Formula	Space group	Functional	Remark	Mixing enthalpy with respect to I4/m Sr$_{2}$HfZrO$_{6}$ and I4/m Sr$_{2}$HfZrS$_{6}$ [meV atom⁻¹]
HfOS$_{5}$Sr$_{2}$Zr	Cm	PBE	doubtful: it includes the strain energy of another functional's geometry	28.00